When a substitutional Bi impurity at the Ca site (BiCa) in CaAl$_{2}$O$_{4}$ (calcium monoaluminate) (P2$_{1}$/m, No. 11) (substituted fraction x = 1/4) is calculated with GGA-PBEsol, the calculated width of the largest electronic gap close to E$_{F}$ is 2.642 eV and the calculated energy gap between occupied and unoccupied states is 0.718 eV.

We ran HSE06 hybrid DFT on a neutral Cd vacancy (VCd) (5-fold site) in CdZnGeO$_{4}$ (Cm, No. 8) (28-atom supercell) (remark: doubtful: the result may owe much to the strain of another method's geometry) and found that its calculated width of the largest electronic gap close to E$_{F}$ is 1.599 eV and its calculated energy gap between occupied and unoccupied states is 0.175 eV.

When a substitutional S impurity at the O site (SO) (site 1 of 2) in Ni$_{2}$FeTaO$_{6}$ (R3, No. 146) (substituted fraction x = 1/24) is calculated with GGA-PBEsol, the calculated width of the largest electronic gap close to E$_{F}$ is 0.296 eV and the calculated energy gap between occupied and unoccupied states is 0.296 eV.

We ran HISS+SOC on a substitutional In impurity at the B site (InB) in Ga$_{2}$AlBN$_{4}$ (P$\bar{4}$2m, No. 111) (substituted fraction x = 1/4) and found that its calculated width of the largest electronic gap close to E$_{F}$ is 4.742 eV and its calculated energy gap between occupied and unoccupied states is 4.742 eV.

When a substitutional Zn impurity at the In site (ZnIn) in SrIn$_{2}$P$_{2}$ (R$\bar{3}$m, No. 166) (substituted fraction x = 1/14) is calculated with HSE06 hybrid DFT, the calculated width of the largest electronic gap close to E$_{F}$ is 0.709 eV and the calculated energy gap between occupied and unoccupied states is 0.000 eV.

When Zn substituting for Cd (next to 4 S) in Cd3S2Se (Pmn21) (1 in 12) is calculated with r²SCAN0, the calculated width of the largest electronic gap close to E$_{F}$ is 2.688 eV and the calculated energy gap between occupied and unoccupied states is 2.688 eV.

When neutral antisite Se on the S sublattice (SeS) in Be$_{2}$Zn$_{4}$SSe$_{5}$ (P3m1, No. 156) (48-atom supercell) is calculated with HSE06 hybrid DFT, the calculated width of the largest electronic gap close to E$_{F}$ is 2.908 eV and the calculated energy gap between occupied and unoccupied states is 2.908 eV.

We ran r2SCAN meta-GGA on a neutral S vacancy (site 3 of 5) in Mg2Zn4S5Se (Cm) (36-atom cell) and found that its calculated width of the largest electronic gap close to E$_{F}$ is 2.715 eV and its calculated energy gap between occupied and unoccupied states is 2.715 eV.

When CuAlTe$_{2}$ (copper aluminium ditelluride) (I$\bar{4}$2d, No. 122) is calculated with r²SCANh, the calculated width of the largest electronic gap close to E$_{F}$ is 2.339 eV and the calculated energy gap between occupied and unoccupied states is 2.339 eV. In experiments on it, the band gap is 2.06 eV.

When a substitutional F impurity at the O site (FO) (4-fold site) in ScHf$_{2}$NbO$_{8}$ (C2, No. 5) (substituted fraction x = 1/16) is calculated with GGA-PBEsol, the calculated width of the largest electronic gap close to E$_{F}$ is 2.720 eV and the calculated energy gap between occupied and unoccupied states is 0.000 eV.

We ran MS1 on Pb substituting for Ag in SrAgVO4 (P21/m) (1 in 4) (remark: doubtful: a missing or small moment may come from starting with too little spin, or none) and found that its calculated width of the largest electronic gap close to E$_{F}$ is 2.260 eV and its calculated energy gap between occupied and unoccupied states is 0.000 eV.

When a substitutional I impurity at the S site (IS) (site 2 of 2) in a sheet of W$_{3}$MoS$_{4}$Te$_{4}$ (substituted fraction x = 1/12) is calculated with HSE06 hybrid DFT, the calculated width of the largest electronic gap close to E$_{F}$ is 0.960 eV, the calculated energy gap between occupied and unoccupied states is 0.306 eV, the net spin magnetization integrated over the cell is 1 Bohr magnetons and the maximum local spin moment is 0.406 Bohr magnetons.